Compound  Symmetry  Functional  Result
GaTa2C  R-3m  r²SCAN  imaginary dielectric function ε2 (interband only) at 0.5 eV 60; imaginary dielectric function ε2 (interband only) at 0.75 eV 49; imaginary dielectric function ε2 (interband only) at 1 eV 36; imaginary dielectric function ε2 (interband only) at 1.25 eV 25; imaginary dielectric function ε2 (interband only) at 1.5 eV 17; imaginary dielectric function ε2 (interband only) at 2 eV 17
Ti6O  P-31m  r²SCAN  Ti 3d PDOS at EF (states/eV/Ti atom) 0.68; O 2p PDOS at EF (states/eV/O atom) 0.015
Ba2PdZrSe5  Cmc21  r2SCAN+rVV10  Ba 5d PDOS at EF (states/eV/Ba atom) 0.054; Pd 4d PDOS at EF (states/eV/Pd atom) 0.83; Zr 4d PDOS at EF (states/eV/Zr atom) 0.23; Se 4p PDOS at EF (states/eV/Se atom) 0.39
C8H12N6O6  P21/c  r2SCAN+rVV10  convex hull distance ΔE_hull 143 meV atom⁻¹; cohesive energy of the solid 4.74 eV per atom; density ρ 1.70 g/cm^3
Al2AgPd  P4/mmm  r²SCAN  Vzz(Al) 0.20 ×10²¹ V/m²; EFG asymmetry parameter η at the Al site 0.00; magnitude of the Al quadrupole coupling constant 0.695 MHz; highest nuclear quadrupole resonance frequency of aluminum 0.208 MHz
Rh2InSn  P4/mmm  r²SCAN  rhodium 4d occupation number per atom 8.5; Rh 4d-band center vs. EF (occupied states) -2.74 eV; indium 5s occupation number per atom 1.0; In 5s-band center vs. EF (occupied states) -7.17 eV; indium 5p occupation number per atom 2.0; In 5p-band center vs. EF (occupied states) -4.60 eV
V3Mg4CaO12  Cc  HSE  largest sphere-integrated V moment magnitude 0.75 μ_B
V11Fe  Immm  r²SCAN  average Bader volume of V 12.8 Å^3; average Bader volume of Fe 15.9 Å^3
Zn3Sr2Ge  Pmm2  r²SCAN  E_f -0.41 eV per atom
Zr5La  P-6m2  r²SCAN  La 5d PDOS at EF (states/eV/La atom) 1.12; La 4f PDOS at EF (states/eV/La atom) 0.17; Zr 4d PDOS at EF (states/eV/Zr atom) 0.74
Bi3AgO4Cl2  Amm2  r²SCAN  electron density-of-states effective mass 0.80 m_0; effective DOS Nc (T = 300 K) 1.8e+19 cm⁻³; CB1–CB2 separation 1.07 eV; effective mass (holes) 4.9 m_0; valence band DOS mass 7.2 m_0; VB effective density of states at 300 K 4.9e+20 cm⁻³
C5H4BrNO3  Pna2_1  r2SCAN+rVV10  carbon 2p occupation number per atom 2.6; band center ε_2p − E_VBM of occupied C states -4.72 eV; hydrogen 1s occupation number per atom 0.7; band center ε_1s − E_VBM of occupied H states -5.90 eV; oxygen 2p occupation number per atom 4.3; band center ε_2p − E_VBM of occupied O states -3.88 eV